First-principles data

Q: What does r2SCAN + spin-orbit coupling give for free carriers (electrons) in orthorhombic AuLaSrO$_{3}$ (space group #63)?
A: The thermoelectric power (TEP) at 900 K with doping of 1e+18 per cubic centimetre is -690 uV/K, the thermoelectric power (TEP) at 900 K with doping of 1e+19 per cubic centimetre is -492 uV/K, the thermoelectric power (TEP) at 900 K with doping of 1e+20 per cubic centimetre is -293 uV/K and the thermoelectric power (TEP) at 900 K with doping of 1e+21 per cubic centimetre is -99 uV/K.

Task: estimate the r2SCAN + spin-orbit coupling result for free carriers (electrons) in monoclinic ZnH$_{2}$Se$_{2}$O$_{8}$ (space group #14).
Answer: thermoelectric power (TEP) at 900 K with doping of 1e+18 per cubic centimetre -559 uV/K, thermoelectric power (TEP) at 900 K with doping of 1e+19 per cubic centimetre -362 uV/K and thermoelectric power (TEP) at 900 K with doping of 1e+20 per cubic centimetre -177 uV/K

Q: What does HSE06 + spin-orbit coupling give for holes in C5A3 (C5A3) (remark: The holes are so heavy that they may hop rather than move in bands, which the calculation assumes)?
A: The thermoelectric power (TEP) at 900 K with doping of 1e+18 per cubic centimetre is 856 uV/K, the thermoelectric power (TEP) at 900 K with doping of 1e+19 per cubic centimetre is 658 uV/K, the thermoelectric power (TEP) at 900 K with doping of 1e+20 per cubic centimetre is 460 uV/K and the thermoelectric power (TEP) at 900 K with doping of 1e+21 per cubic centimetre is 263 uV/K.

Q: What does HSE06 + spin-orbit coupling give for free carriers (electrons) in tetragonal SnHgCuAgS$_{4}$ (space group #82)?
A: The thermoelectric power (TEP) at 900 K with doping of 1e+18 per cubic centimetre is -335 uV/K, the thermoelectric power (TEP) at 900 K with doping of 1e+19 per cubic centimetre is -192 uV/K and the thermoelectric power (TEP) at 900 K with doping of 1e+20 per cubic centimetre is -75 uV/K.